Relaxed structures from a DFT study of these cases:
- the reaction Sn(acnac)2* + Hacnac(g) → Sn(acnac)3* + H* (on O) (acnac = 4-iminopent-2-en-2-olate) at a top Sn atom (originally bonded to 5 O) on bare rutile SnO2(110)
- a top Sn atom (originally bonded to 5 O) carrying 2 acnac (the surface has 2 H on its O atoms; acnac = 4-iminopent-2-en-2-olate) on bare rutile SnO2(110)
- a top Sn atom (originally bonded to 5 O) carrying 3 acnac (the surface has 3 H on its O atoms; acnac = 4-iminopent-2-en-2-olate) on bare rutile SnO2(110)

They can include metastable forms and reference structures, such as a clean host or a free molecule. Learned potentials proposed many of the starting structures, and made any amorphous part.

A slab (C15H27N3O99Sn48), relaxed in r2SCAN+rVV10 with the first 72 atoms held:
192
Lattice="11.7086 0 0 4.0184 10.9974 0 0 0 32.5" pbc="T T F"
O 7.163 0.916 6
O 9.784 2.749 6
O 12.405 4.582 6
O 3.318 6.415 6
O 5.939 8.248 6
O 8.56 10.081 6
Sn 5.852 0 7.164
Sn 8.473 1.833 7.164
Sn 11.095 3.666 7.164
Sn 13.716 5.498 7.164
Sn 4.628 7.331 7.164
Sn 7.25 9.164 7.164
O 9.682 0.104 7.285
O 4.644 1.728 7.286
O 12.303 1.937 7.285
O 7.265 3.561 7.286
O 3.216 3.77 7.285
O 9.886 5.394 7.286
O 5.837 5.603 7.285
O 12.507 7.226 7.286
O 8.458 7.436 7.285
O 3.42 9.059 7.286
O 11.079 9.269 7.285
O 6.041 10.892 7.286
Sn 11.706 0 7.57
Sn 2.619 1.833 7.57
Sn 5.24 3.666 7.57
Sn 7.861 5.498 7.57
Sn 10.482 7.331 7.57
Sn 13.104 9.164 7.57
O 7.163 0.916 8.616
O 9.784 2.749 8.616
O 12.405 4.582 8.616
O 3.318 6.415 8.616
O 5.939 8.248 8.616
O 8.56 10.08 8.616
O 11.706 0 9.556
O 2.619 1.833 9.556
O 5.24 3.666 9.556
O 7.861 5.499 9.556
O 10.482 7.332 9.556
O 13.103 9.165 9.556
Sn 7.163 0.916 10.634
Sn 9.784 2.749 10.634
Sn 12.405 4.582 10.634
Sn 3.317 6.415 10.634
Sn 5.939 8.248 10.634
Sn 8.56 10.081 10.634
O 9.226 0.756 10.745
O 5.099 1.077 10.744
O 11.847 2.589 10.745
O 7.72 2.91 10.744
O 2.76 4.421 10.745
O 10.341 4.743 10.744
O 5.381 6.254 10.745
O 12.962 6.576 10.744
O 8.002 8.087 10.745
O 3.875 8.409 10.744
O 10.623 9.92 10.745
O 6.496 10.242 10.744
Sn 1.308 0.916 10.898
Sn 3.929 2.749 10.898
Sn 6.551 4.582 10.898
Sn 9.172 6.415 10.898
Sn 11.793 8.248 10.898
Sn 14.414 10.081 10.898
O 11.706 0 12.166
O 2.619 1.833 12.166
O 5.24 3.666 12.166
O 7.861 5.498 12.166
O 10.482 7.331 12.166
O 13.104 9.164 12.166
O 7.205 0.913 12.715
O 9.819 2.756 12.74
O 12.418 4.584 12.74
O 5.917 8.206 12.729
O 8.573 10.055 12.705
O 3.282 6.383 12.775
Sn 5.866 0 13.95
Sn 8.515 1.848 14.023
Sn 4.588 7.292 14.049
Sn 7.236 9.146 13.958
O 4.691 1.658 14.088
O 7.315 3.508 14.113
Sn 11.124 3.676 14.055
Sn 13.686 5.473 14.126
O 3.466 8.998 14.107
O 6.095 10.822 14.095
O 9.663 0.15 14.169
Sn 2.634 1.818 14.225
O 12.28 1.963 14.178
Sn 5.254 3.646 14.235
O 3.195 3.808 14.194
O 9.926 5.361 14.169
Sn 7.863 5.491 14.232
O 5.792 5.643 14.173
O 12.522 7.174 14.173
Sn 10.478 7.337 14.234
O 8.421 7.494 14.152
Sn 13.123 9.151 14.208
O 11.051 9.326 14.166
Sn 4.036 10.979 14.226
O 7.138 0.929 15.293
O 5.944 8.249 15.332
O 8.553 10.083 15.299
O 9.768 2.791 15.39
O 12.397 4.524 15.438
O 3.268 6.471 15.47
O 2.715 1.73 16.237
O 5.336 3.561 16.244
O 7.848 5.532 16.246
O 13.196 9.109 16.218
O 4.144 10.863 16.239
O 10.472 7.385 16.289
H 12.224 3.126 16.584
H 2.039 4.346 16.737
H 11.119 4.902 16.705
O 9.219 0.782 17.323
Sn 7.207 0.92 17.262
O 11.876 2.538 17.293
O 2.809 4.431 17.339
Sn 5.948 8.209 17.305
Sn 8.564 10.101 17.268
O 10.418 4.767 17.394
Sn 9.827 2.775 17.461
O 10.59 9.958 17.532
Sn 1.376 0.884 17.646
O 5.191 1.004 17.639
O 7.758 2.847 17.629
O 5.361 6.3 17.567
Sn 3.268 6.414 17.568
Sn 9.185 6.421 17.647
O 8.023 8.152 17.639
Sn 11.854 8.32 17.558
O 6.554 10.138 17.645
Sn 14.472 10.118 17.61
Sn 3.973 2.727 17.66
Sn 6.563 4.574 17.651
O 3.948 8.386 17.723
O 13.001 6.675 17.988
O 2.707 1.747 18.841
O 5.225 3.712 18.849
O 7.862 5.549 18.832
O 13.007 9.456 18.791
O 11.681 0.111 18.855
O 10.642 7.303 18.917
H 10.522 1.407 19.469
N 10.098 2.345 19.535
H 11.932 3.57 19.728
O 3.176 6.03 19.656
N 12.752 4.159 19.872
Sn 12.069 6.125 19.929
O 10.28 5.002 20.095
H 13.11 8.547 20.072
H 5.706 6.131 20.199
C 3.769 5.28 20.531
H 8.732 0.328 20.552
C 9.248 2.425 20.565
H 0.907 1.716 20.681
C 1.915 3.618 20.709
N 12.939 7.807 20.792
C 9.302 4.863 20.9
C 5.121 5.699 21.01
H 8.783 6.91 21.047
C 8.726 3.605 21.092
C 3.139 4.186 21.101
H 14.64 9.657 21.06
C 8.923 1.136 21.265
C 1.519 2.32 21.35
H 5.67 4.859 21.43
H 2.387 1.74 21.65
C 8.846 6.039 21.702
H 7.941 3.523 21.831
H 3.712 3.625 21.827
H 4.99 6.464 21.785
H 9.791 0.837 21.859
H 8.076 1.246 21.942
C 13.651 7.921 21.891
C 14.611 9.074 21.98
O 11.927 5.623 22.083
H 12.625 2.562 22.234
H 7.88 5.861 22.169
H 3.906 8.69 22.174
H 9.592 6.25 22.473
H 14.351 9.722 22.819
C 12.709 5.968 23.037
C 13.576 7.048 22.986
H 14.212 7.246 23.838
H 13.132 4.141 24.028
C 12.654 5.098 24.258
H 11.614 4.886 24.512
H 13.161 5.546 25.11
